Simulation summary

Q: What does DFT (PBEsol) give for the neutral vanadium vacancy (Vac_V) in VSbO5 (space group C2/c, #15) (28-atom cell)?
A: The net magnetic moment of the simulation cell (spin only) is 3 Bohr magnetons and the largest atomic spin magnetic moment is 0.701 Bohr magnetons.

Task: estimate the DFT-LDA result for a Ru dopant on an Al site (Ru_Al) in nickel aluminum oxide NiAl2O4 (space group I4_1/amd, #141) (1 in 8) (remark: doubtful: it includes the strain energy of another functional's geometry).
Answer: substitution energy 5.93 eV

Q: What does HSE06 hybrid DFT give for a (001) film of HfCoAl2 (about 13 Å thick (on the ordered crystal's own axes), with Sn for the outermost Al)?
A: The WF is 4.61 eV.

Task: estimate the PET-OMat-S (machine-learned potential) result for a Rh dopant on a Sc site (Rh_Sc) in rock-salt ScSe (space group Fm-3m, #225) (1 in 16).
Answer: substitution energy 1.22 eV

Task: estimate the HISS+SOC result for the (001) face of tantalum niobium carbide Ta4NbC4 (space group I4/m, #87) (6.7 Å film).
Answer: computed bandgap 0.00 eV

Task: estimate the HSE06 hybrid DFT result for Mg2AgGaSe4 (space group I-42m).
Answer: CBM effective mass 0.17 m₀

Task: estimate the r2SCAN meta-GGA result for the (110) face of Ni (12.2 Å film).
Answer: WF 4.34 eV
Experiment gives it a work function of 5.04 eV (fcc, single crystal, (110) face, photoemission).

Task: estimate the DFT (PBEsol) result for Sr3BeN2O (space group P4/mmm, #123).
Answer: lowest zone-centre optic mode frequency (negative when imaginary) 80.43 cm-1

Task: estimate the r2SCAN meta-GGA result for Ni substituting for As in Sc4AsTe3 (space group Cmmm) (1 in 4).
Answer: unit-cell edge length a 8.256 angstrom, lattice parameter b 11.61 angstrom, c lattice constant 4.062 angstrom, average of the 6 shortest interatomic distances from the doping site 2.493 angstrom and relative change in volume per atom 0.075 %

Task: estimate the HSE06 hybrid DFT result for the neutral S vacancy (V_S) (site 5 of 5) in CdZn5S5Se (space group Cm, #8) (36-atom cell).
Answer: computed largest gap near E_F 2.486 eV and computed HOMO-LUMO gap 2.486 eV

Q: What does r²SCAN+rVV10 give for Cl substituting for O (next to 1 Mg and 2 Ni) in Mg2Ni3O8 (space group C2/m) (1 in 16)?
A: The computed largest gap near E_F is 0.230 eV and the computed HOMO-LUMO gap is 0.000 eV.

Q: What does BEEF-vdW give for the (101) face of BaMgAsH (space group P4/nmm, #129) (11.9 Å film)?
A: The ionization potential (IP) is 4.85 eV.

Task: estimate the DFT (PBEsol) result for the neutral Te vacancy (V_Te) (site 2 of 2) in Fr3TeSe (space group P3, #143) (30-atom cell, from the pure elements) (remark: doubtful).
Answer: energy of formation 2.50 eV

Task: estimate the HSE06 hybrid DFT result for the Ti-Cu compound Ti5Cu3 (space group P4/mmm, #123).
Answer: density of states within about 0.4 eV of the Fermi energy 0.601 states/eV per atom

Q: What does DFT (PBEsol) give for the (110) surface of Co4Zn (space group I4/m) (11.8 Å film)?
A: The density of states within about 0.2 eV of the Fermi energy is 1.203 states/eV per atom, the DOS spin polarization near E_F is -71.32 % and the largest atomic spin magnetic moment is 1.855 Bohr magnetons.

Q: What does MS0 give for Fr2ScInCl6 (space group Fm-3m)?
A: The hole effective mass (harmonic mean over directions) is 0.725 m₀.